Relaxed structures from a DFT study of interstitial H at the metastable form of the coincidence interface of Si-terminated NiSi2(111) with O-terminated α-quartz SiO2(0001)

They can include metastable forms and reference structures, such as a clean host or a free molecule. Learned potentials proposed many of the starting structures, and made any amorphous part.

A slab (HNi37O48Si94, net moment 3.8 μB), relaxed in r2SCAN with the first 33 atoms held:
180
Lattice="9.52 3.2978 0 -7.616 6.5957 0 0 0 39.92" pbc="T T F"
Si -4.725 6.438 15.118
Si 0.007 7.894 15.111
Si -1.216 3.281 15.294
Si 3.422 4.505 15.457
O 3.299 1.285 15.722
O 0.062 6.481 15.89
O -1.65 4.631 16.091
O -0.281 2.346 16.247
O 0.057 9.114 16.187
O -5.008 5.403 16.331
O 2.869 5.795 16.277
O 3.897 3.492 16.68
Si -0.904 5.771 17.042
Si 3.814 1.872 17.183
Si 0.181 2.374 17.831
Si 2.185 5.782 17.799
Si 0.182 8.958 17.827
Si -5.48 5.61 17.904
Si 5.989 5.664 18.043
Ni -1.783 7.681 18.413
Ni 2.107 1.283 18.648
Ni 0.314 4.602 18.624
Ni 4.049 4.513 18.654
Ni 2.094 7.889 18.708
Ni -3.618 4.494 18.822
Ni 7.812 4.509 18.758
Si 5.904 3.304 19.25
Si 0.221 0.179 19.264
Si 2.149 3.438 19.348
Si -1.619 3.474 19.327
Si -3.626 6.698 19.329
Si 3.986 6.716 19.282
Si 0.19 6.78 19.31
O 2.367 9.026 6.497
O -2.161 7.373 6.634
O 0.922 4.122 6.865
O 5.605 5.748 6.886
O 2.718 2.31 7.579
O 7.406 3.978 7.666
O -0.723 0.846 8.048
Si 1.934 9.237 8.04
O 4.073 2.457 8.069
Si 1.761 3.575 8.132
Si -2.754 7.576 8.123
Si 6.479 5.288 8.165
O -3.748 6.405 8.604
O 0.892 8.164 8.633
O -2.021 3.092 8.764
O 2.735 4.649 8.853
O -6.348 6.038 9.07
O 0.67 3.005 9.191
O 5.407 4.82 9.293
O -1.659 7.826 9.288
Si -4.889 6.228 9.723
Si -0.81 3.178 9.827
Si -0.179 8.156 9.831
Si 3.93 4.667 9.937
O -0.832 4.639 10.508
O 7.41 2.967 10.631
O -4.494 4.936 10.626
O 2.663 0.95 10.656
O 3.83 3.347 10.868
O 3.706 5.945 10.901
O 0.284 7.016 10.876
O -1.075 2.081 10.984
Si 3.14 2.12 11.643
Si -0.283 5.694 11.583
Si 7.877 4.064 11.708
Si 4.316 7.217 11.661
O 3.102 8.006 12.359
O 1.821 2.611 12.457
O 0.937 5.097 12.481
O -1.553 6.094 12.497
O 4.264 1.536 12.648
O 9.079 3.498 12.618
O 6.614 4.413 12.675
O 5.367 6.723 12.804
Si 1.165 3.766 13.372
Si -2.433 7.062 13.414
Si 2.332 8.979 13.363
Si 5.895 5.463 13.666
O -0.311 3.442 13.963
O -3.429 6.056 14.233
O 1.32 8.034 14.207
O -6.095 6.473 14.27
O -1.41 7.942 14.334
O 4.644 4.796 14.465
O 2.167 3.958 14.629
O -2.599 2.599 14.844
Si -1.714 7.779 20.763
Si 2.132 1.241 20.897
Si 0.259 4.529 20.887
Si 4.039 4.47 20.884
Si 2.119 7.829 20.935
Si 7.84 4.532 20.962
Si -3.537 4.553 21.003
Ni 0.22 0.141 21.726
Ni 5.943 3.372 21.677
Ni 0.201 6.728 21.711
Ni 4.046 6.695 21.668
Ni -1.638 3.429 21.756
Ni 2.147 3.426 21.762
Ni -3.59 6.744 21.755
Si -5.494 5.616 22.431
Si 2.12 5.633 22.426
Si 5.95 5.595 22.413
Si 0.228 8.912 22.445
Si 0.252 2.326 22.468
Si 4.041 2.325 22.477
Si -1.678 5.639 22.468
Si 0.217 0.133 24.033
Si -1.663 3.427 24.044
Si 2.153 3.424 24.047
Si 5.941 3.403 23.995
Si -3.584 6.735 24.044
Si 0.21 6.717 24.016
Si 4.03 6.719 23.993
Ni 5.928 5.608 24.742
Ni 0.253 2.333 24.811
Ni 4.056 2.333 24.834
Ni -5.502 5.619 24.777
Ni -1.69 5.627 24.818
Ni 2.127 5.636 24.77
Ni 0.221 8.903 24.792
Si -3.599 4.51 25.538
Si 7.844 4.522 25.501
Si 2.151 1.222 25.575
Si 0.227 4.54 25.554
Si 4.024 4.533 25.563
Si -1.675 7.818 25.611
Si 2.126 7.815 25.575
Si 0.26 2.34 27.133
Si -5.489 5.615 27.13
Si -1.698 5.642 27.149
Si 2.124 5.628 27.124
Si 5.918 5.606 27.088
Si 0.219 8.897 27.135
Si 4.049 2.324 27.173
Ni -3.605 4.499 27.837
Ni 7.848 4.52 27.767
Ni 2.162 1.215 27.891
Ni 4.016 4.529 27.872
Ni 0.218 4.561 27.857
Ni 2.129 7.805 27.897
Ni -1.677 7.815 27.951
Si 0.235 0.141 28.605
Si -1.683 3.413 28.573
Si 2.108 3.422 28.693
Si 5.952 3.444 28.659
Si -3.577 6.691 28.732
Si 4.028 6.703 28.726
Si 0.216 6.746 28.765
Si 7.902 4.542 30.109
Si -3.618 4.487 30.216
Si 0.159 4.607 30.229
Si 4.008 4.461 30.29
Si 2.14 7.849 30.276
Si 2.262 1.278 30.356
Si -1.75 7.867 30.46
Ni 0.257 0.189 30.817
Ni -1.711 3.408 30.795
Ni 6.09 3.523 30.881
Ni 1.95 3.497 30.964
Ni -3.57 6.565 30.997
Ni 4.027 6.725 31.024
Ni 0.23 6.775 31.061
Ni 4.031 2.399 31.465
Si 0.177 2.325 31.806
Si -1.665 5.56 31.834
Si -5.546 5.684 31.84
Si 2.092 5.663 31.837
Si 6.013 5.67 31.801
Si 0.269 9.008 31.789
Si 2.96 3.691 33.05
Ni 5.214 4.042 33.1
Si 0.035 0.231 33.209
Si -1.484 3.415 33.159
Si 3.983 6.03 33.397
Si 7.204 4.532 33.928
H 2.147 3.393 34.261

A slab (Ni37O48Si94, net moment 3.8 μB), relaxed in r2SCAN with the first 33 atoms held:
179
Lattice="9.52 3.2978 0 -7.616 6.5957 0 0 0 39.92" pbc="T T F"
Si -4.725 6.438 15.118
Si 0.007 7.894 15.111
Si -1.216 3.281 15.294
Si 3.422 4.505 15.457
O 3.299 1.285 15.722
O 0.062 6.481 15.89
O -1.65 4.631 16.091
O -0.281 2.346 16.247
O 0.057 9.114 16.187
O -5.008 5.403 16.331
O 2.869 5.795 16.277
O 3.897 3.492 16.68
Si -0.904 5.771 17.042
Si 3.814 1.872 17.183
Si 0.181 2.374 17.831
Si 2.185 5.782 17.799
Si 0.182 8.958 17.827
Si -5.48 5.61 17.904
Si 5.989 5.664 18.043
Ni -1.783 7.681 18.413
Ni 2.107 1.283 18.648
Ni 0.314 4.602 18.624
Ni 4.049 4.513 18.654
Ni 2.094 7.889 18.708
Ni -3.618 4.494 18.822
Ni 7.812 4.509 18.758
Si 5.904 3.304 19.25
Si 0.221 0.179 19.264
Si 2.149 3.438 19.348
Si -1.619 3.474 19.327
Si -3.626 6.698 19.329
Si 3.986 6.716 19.282
Si 0.19 6.78 19.31
O 2.376 9.026 6.5
O -2.172 7.367 6.628
O 0.908 4.112 6.87
O 5.607 5.75 6.88
O 2.708 2.3 7.581
O 7.408 3.979 7.657
O -0.723 0.845 8.047
Si 1.933 9.236 8.041
O 4.065 2.45 8.064
Si 1.752 3.567 8.134
Si -2.761 7.569 8.118
Si 6.478 5.286 8.159
O -3.755 6.4 8.602
O 0.887 8.163 8.626
O -2.024 3.09 8.764
O 2.729 4.641 8.85
O -6.355 6.035 9.079
O 0.666 2.998 9.198
O 5.403 4.813 9.281
O -1.663 7.817 9.281
Si -4.893 6.225 9.726
Si -0.816 3.173 9.831
Si -0.184 8.151 9.824
Si 3.928 4.661 9.93
O -0.836 4.634 10.513
O 7.401 2.961 10.625
O -4.495 4.933 10.628
O 2.664 0.947 10.66
O 3.832 3.343 10.864
O 3.707 5.94 10.893
O 0.284 7.011 10.867
O -1.089 2.077 10.986
Si 3.139 2.12 11.643
Si -0.286 5.694 11.582
Si 7.88 4.05 11.706
Si 4.325 7.204 11.66
O 3.119 7.981 12.382
O 1.819 2.616 12.453
O 0.933 5.101 12.483
O -1.557 6.101 12.492
O 9.099 3.48 12.59
O 4.259 1.539 12.654
O 6.629 4.387 12.694
O 5.389 6.701 12.786
Si 1.164 3.769 13.371
Si -2.435 7.063 13.415
Si 2.34 8.971 13.361
Si 5.903 5.449 13.667
O -0.311 3.441 13.963
O -3.43 6.055 14.232
O 1.317 8.038 14.205
O -6.096 6.475 14.271
O -1.411 7.941 14.336
O 4.644 4.796 14.465
O 2.167 3.959 14.628
O -2.598 2.596 14.847
Si -1.712 7.78 20.762
Si 2.133 1.244 20.897
Si 0.259 4.53 20.887
Si 4.039 4.471 20.884
Si 2.122 7.831 20.935
Si 7.84 4.534 20.962
Si -3.537 4.554 21.004
Ni 0.221 0.143 21.726
Ni 5.943 3.372 21.674
Ni 0.205 6.731 21.71
Ni 4.048 6.695 21.671
Ni -1.638 3.43 21.758
Ni 2.148 3.428 21.764
Ni -3.59 6.747 21.755
Si -5.494 5.617 22.43
Si 2.121 5.634 22.432
Si 5.952 5.594 22.417
Si 0.229 8.914 22.445
Si 0.252 2.328 22.471
Si 4.042 2.328 22.479
Si -1.675 5.642 22.463
Si 0.217 0.137 24.034
Si -1.664 3.43 24.046
Si 2.152 3.427 24.049
Si 5.941 3.404 23.992
Si -3.583 6.738 24.044
Si 0.216 6.72 24.015
Si 4.033 6.718 23.997
Ni 5.93 5.604 24.749
Ni 0.249 2.336 24.817
Ni 4.056 2.335 24.837
Ni -5.503 5.62 24.777
Ni -1.685 5.635 24.808
Ni 2.131 5.636 24.78
Ni 0.222 8.907 24.791
Si -3.593 4.514 25.524
Si 7.844 4.521 25.516
Si 2.15 1.226 25.575
Si 0.225 4.544 25.558
Si 4.026 4.53 25.573
Si -1.674 7.823 25.613
Si 2.124 7.819 25.575
Si 0.254 2.345 27.138
Si -5.489 5.621 27.127
Si 2.125 5.629 27.13
Si 5.92 5.602 27.096
Si -1.694 5.652 27.138
Si 0.22 8.903 27.133
Si 4.052 2.327 27.175
Ni -3.595 4.506 27.811
Ni 7.847 4.517 27.791
Ni 2.159 1.221 27.892
Ni 4.017 4.526 27.891
Ni 0.21 4.569 27.864
Ni 2.127 7.812 27.896
Ni -1.672 7.823 27.955
Si 0.239 0.141 28.618
Si -1.688 3.415 28.586
Si 2.1 3.43 28.688
Si 5.95 3.443 28.697
Si -3.57 6.69 28.722
Si 4.037 6.717 28.694
Si 0.216 6.753 28.772
Si 7.905 4.53 30.134
Si -3.6 4.485 30.183
Si 0.149 4.616 30.236
Si 2.263 1.266 30.33
Si 4.008 4.465 30.306
Si 2.149 7.846 30.267
Si -1.726 7.868 30.452
Ni 0.278 0.174 30.838
Ni -1.714 3.398 30.812
Ni 6.088 3.538 30.937
Ni 1.935 3.508 30.962
Ni -3.551 6.55 30.983
Ni 4.044 6.735 30.967
Ni 0.238 6.787 31.072
Ni 4.035 2.369 31.358
Si 0.174 2.319 31.801
Si -1.658 5.553 31.834
Si -5.507 5.655 31.825
Si 2.116 5.694 31.833
Si 5.988 5.676 31.838
Si 0.282 9.02 31.812
Si 3.085 3.637 32.914
Si 0.081 0.241 33.221
Si -1.49 3.373 33.178
Ni 5.226 4.084 33.234
Si 3.979 6.111 33.37
Si 7.306 4.412 33.899
